Computed values

Ir Σ17(223) GB with interstitial H (site 2) and C (site 3) and substitutional N (loose site) and P (tight site) by r2SCAN (VASP, on a learned potential's structure, coarse mesh) => per-defect segregation energy -1.14 eV, grain boundary formation energy -0.968 J/m^2
a Σ19(331) grain boundary in Co with B for its roomy atom by DFT-r2SCAN => per-defect segregation energy -0.863 eV, grain boundary formation energy 0.315 J/m^2, GB excess volume 0.605 angstrom, area-specific resistance 0.799 fΩ m²